DFT results

## Sr3Ca2YTe6 in No. 12
r2SCAN+rVV10 results
remark: metallic, and in good metals electrons carry most of the heat
Pugh's ratio B/G: 1.61
longitudinal sound velocity: 3.99 km/s
shear wave velocity: 2.33 km/s
average sound velocity: 2.58 km/s
characteristic Debye temperature Θ: 238 K
amorphous limit of the lattice thermal conductivity: 0.46 W/mK

## C8H6O4S2W in No. 2
r2SCAN+rVV10 results
EFG V_zz (W): 25.3 ×10²¹ V/m²
asymmetry parameter η of the W EFG tensor: 0.54